At the DFT (r2SCAN) level, Pb₃Ge₂Sn (#44) shows a lowest zone-center optical phonon frequency (negative if imaginary) of 13.93 cm⁻¹.